Simulation summary

compound  symmetry  case  method  remark  substitution energy E_sub [eV]
SnIn₃Zn₄Ba₂  P4̄m2, tetragonal  lithium-on-zinc substitution (site 2 of 3), 1 in 16  HSE  -  -0.06
HfCo₂Si₂  I4/mmm, tetragonal  iron-on-cobalt substitution, 1 in 10  GGA-PBEsol  -  0.24
BiInTl₂Br₆  R3, rhombohedral  chlorine-on-bromine substitution (site 2 of 2), 1 in 18  r²SCAN+SOC  -  -0.25
PtGa₂In₆O₈  Fm3̄m, cubic  mercury-on-indium substitution, 1 in 12  r²SCAN  -  3.11
Pt₃RhNb₄  P4/mmm, tetragonal  zirconium-on-niobium substitution (next to 4 Nb and 8 Pt), 1 in 16  r²SCAN+SOC  doubtful: it includes the strain energy of another functional's geometry  -0.39
ZnAg₄  C2/m, monoclinic  copper-on-silver substitution (next to 8 Ag and 4 Zn), 1 in 28  GGA-PBEsol  -  0.23
Zn₁₁Sr  I4₁/amd, tetragonal  gold-on-zinc substitution (site 1 of 3), 1 in 22  r²SCAN+SOC  doubtful: it includes the strain energy of another functional's geometry  -0.67
SiTe₂ (silicon ditelluride)  -  tin-on-silicon substitution in a sheet, 1 in 8  GGA-PBEsol  -  -0.04
NiAs-type CuSn  -  palladium-on-tin substitution, 1 in 16  BEEF-vdW  -  0.31
Ge2Bi2Te5  R3m  Sb substituting for Bi (site 2 of 2), 1 in 8  HSE  doubtful: it includes the strain energy of another functional's geometry  0.27
WSi₇C₈  Pm, monoclinic  nitrogen-on-carbon substitution (site 2 of 8), 1 in 16  HSE  doubtful: it includes the strain energy of another functional's geometry  -0.32
Sr₂AlNbO₆ (strontium aluminum niobate)  Fm3̄m, cubic  cadmium-on-niobium substitution, 1 in 4  MS-PBEl  doubtful: it includes the strain energy of another functional's geometry  12.12
A15 AuV₃  -  aluminum-on-gold substitution, 1 in 8  MS1  doubtful: it includes the strain energy of another functional's geometry  -0.48
D019 Co₃Mo  P6₃/mmc, hexagonal  nickel-on-molybdenum substitution, 1 in 6  r²SCAN  doubtful  0.57
ZnCoSc  P31m, trigonal  platinum-on-cobalt substitution (next to 6 Sc and 3 Zn), 1 in 9  r²SCAN  -  -2.38
Al₂GaBAs₄  Pmm2, orthorhombic  germanium-on-gallium substitution, 1 in 4  OFR2  doubtful: it includes the strain energy of another functional's geometry  1.43